Simulation summary

[HSEsol] Al2NP (P3m1), (11-20) surface, 5.2 Å film: E_vac − E_CBM = 3.66 eV